First-principles data

[HISS] beta-gallium oxide, K at the Ga position, at the Ga site with 6 O neighbors (average distance 2.00 Å), spin moment 1 μB in the +1 charge state and 0 μB in the 0 charge state (remark: the same atoms are lower as another defect; such barriers missed their lab check, and real ones can be far lower): classical electron-capture energy barrier from the crossing of the configuration-coordinate curves, initial charge +1 = 0.94 eV, nonradiative electron capture barrier in the Marcus approximation, charge state +1 before capture = 0.99 eV
[TASK] titanium on the aluminum site near the interface of a-Al2O3 on a-InGa3Zn2O8, distance to interface 1 = 0.0 Å, in a-InGa3Zn2O8, O coordination number 5 (remark: one site in one model; shallow levels aren't counted): stable charge state across the a-InGa3Zn2O8 band gap = 1 e
[harmonic transition-state theory on r2SCAN+rVV10//rev-vdW-DF2] the reaction cyclo[CH2CHCHCH2CHCHCHCH]* → cyclo[CCH2CHCHCHCHCH2CH]* + H* on Al/Cu-terminated θ-CuAl2(101) (remark: the same calculation in rev-vdW-DF2 missed its lab check on barriers): log10 of the reactive sticking coefficient at 300 °C = -3.3
[r2SCAN+rVV10] a free-standing (010) film of 6 cation layers cut from non-polar orthorhombic (Pbcn) ZrO2, indexed on a 5.0 × 5.6 × 5.2 Å cell, with 2 H2O taken up on each face per 26 Å² cell (remark: not checked against measurements; the Pbcn crystal isn't quite a minimum; it may have no barrier to the lower form; only metastable): ⟨M–OH⟩ bond length for surface OH shared by 2 metal centers = 2.14 Å, mean Bader charge qB of surface OH species shared by 2 metal centres = -0.70 e, mean H2O–cation bond distance for surface H2O with 1 cation neighbour = 2.34 Å, average Bader charge of surface H2O bonded to 1 cation = 0.00 e
[HISS] O_i in the interfacial region of Al2O3 on Ge(001), 1.5 Å into the Ge from interface 2, the lower (001) face of Ge against Al2O3, bonded to 2 Ge at charge 0, bonded to 1 Al + 2 Ge at charge -2, Fermi level at the VBM of Ge, against O2 molecules (remark: one site in one model; not checked against measurements): defect formation energy E_f for q = -2 = -0.10 eV
[PBEsol] gallium-substituted rock-salt MgO with 2 Mg vacancies, 4 Ga for Mg per 16 formula units, minimum-energy arrangement found, unstressed, SG C2/m, axes of the pseudocubic cell labeled a ≤ b ≤ c, single domain, T = 0 K, fixed strain (remark: not checked against measurements; r2SCAN+rVV10 misses the rise in permittivity seen in real (Be,Mg)O films): dielectric constant along c between fields of ±1 MV/cm = 24.9, field-induced polarization at 1 MV/cm along the c axis = 2.12 μC/cm², c-axis energy storage density (ESD) at 1 MV/cm = 1.05 J/cm³
[B3LYP-D4/C-PCM] Si-Si oxidation in SiH(OH)2-SiH3 (Si cluster model) by aqueous H2O2 + HCl, extra explicit H2O: 3, etchant: 1 M and preassociated, oxidation: multistep (remark: this method missed its lab check): free-energy increase ΔG at 25 °C between the two states identified by ωB97M-V as setting the barrier = 72.1 kJ mol⁻¹
[r2SCAN+rVV10//rev-vdW-DF2] CH3CH(CH3)OH adsorbed on Rh(111) precovered with 1.3 hfac per nm², 1.57 nm² cell, hfac: hexafluoroacetylacetonate (remark: the same calculation in rev-vdW-DF2 missed its lab check on clean surfaces; the slab's lower magnetic state isn't used; the clean surface's cell may differ in width): coverage-induced change in adsorption energy from the clean surface (positive if weaker) = -0.54 eV